Simulation summary

compound; symmetry; system; experiment; theory; remark; result
plumbous bromide; -; sheet, parallel-stacked bilayer, Br on top of Br; -; r2SCAN+rVV10; -; calculated VBM–CBM gap 3.1 eV
molybdenum tungsten silicide MoWSi₄; Pmmn, orthorhombic; superlattice with a 2 + 2 repeat; -; LAK; -; calculated VBM–CBM gap 0.0 eV
LaGdPt₂Bi₂ intermetallic; P-4m2, tetragonal; superlattice with a 1 + 1 repeat; -; r2SCAN; doubtful: it includes the strain energy of another functional's geometry; formation energy -1.1 eV atom⁻¹
Ti₂NbVSi₃Pd; Pmmm, orthorhombic; superlattice with a 2 + 2 repeat; -; PBEsol; -; near-Fermi-level density of states (DOS, window half-width ≈ 0.4 eV) 0.679 states/eV per atom
Mg₄S₂TeSe; R3m, rhombohedral; superlattice with a 1 + 1 repeat; -; MS2; doubtful: it includes the strain energy of another functional's geometry; formation energy -1.3 eV atom⁻¹
CoNiCu₂ intermetallic; P2/m, monoclinic; superlattice with a 1 + 1 repeat; -; PBEsol; doubtful: it includes the strain energy of another functional's geometry; formation energy 0.1 eV atom⁻¹
anatase HfO2; I41/amd; -; HfO2 (phase not stated): static permittivity 25 (bulk value); LDA; -; static εr 12
Ga₂TeSe; -; sheet, bilayer, one layer rotated by 180°, Te directly above Ga; -; HSE06; doubtful; E_vac − E_CBM 4.2 eV
VGeO₄; P-42₁m, tetragonal; superlattice with a 2 + 2 repeat; -; r2SCAN; -; maximum spin magnetic moment on a single atom 1.009 μ_B
In2AlGaAs2P2; Pmm2; 1 + 1 superlattice; -; PBE; -; calculated VBM–CBM gap 0.7 eV
Nb₂CN; P-6m2, hexagonal; superlattice with a 1 + 1 repeat; -; r2SCAN; -; "theoretical density 7.870 g/cm³; nearest-neighbor distance averaged over all atoms 2.243 angstrom; lattice parameter a 3.004 angstrom; cell parameter along the c axis 5.721 angstrom; mean N–neighbor distance (6 nearest neighbors) 2.257 angstrom; mean C–neighbor distance (6 nearest neighbors) 2.238 angstrom"
strontium calcium cobalt oxide SrCaCo₂O₄; P4/mmm, tetragonal; superlattice with a 2 + 2 repeat; -; PBE; -; "theoretical density 5.128 g/cm³; nearest-neighbor distance averaged over all atoms 2.075 angstrom; lattice parameter a 3.833 angstrom; cell parameter along the c axis 13.65 angstrom; mean Ca–neighbor distance (8 nearest neighbors) 2.499 angstrom; mean Sr–neighbor distance (8 nearest neighbors) 2.635 angstrom"
tantalum vanadium niobium nitride TaVNb₂N₄; Pmm2, orthorhombic; superlattice with a 1 + 1 repeat; -; PET-OMat-S (machine-learned potential); -; bulk elastic modulus 324 GPa
Ga₃PAsSb; Cm, monoclinic; -; -; HSE06@PBE; -; calculated VBM–CBM gap 1.1 eV
rock-salt HfN; Fm-3m; -; density 13.94 g/cm³ (fcc), a = 4.525 Å (rock-salt); LDA; -; "theoretical density 14.37 g/cm³; nearest-neighbor distance averaged over all atoms 2.232 angstrom; lattice parameter a 4.464 angstrom; mean Hf–neighbor distance (6 nearest neighbors) 2.232 angstrom"
InGaPAs; Pmm2, orthorhombic; superlattice with a 3 + 3 repeat; -; PBEsol; -; "isotropic aggregate VS 2.689 km s⁻¹; Debye characteristic temperature from elastic data 309.1 K"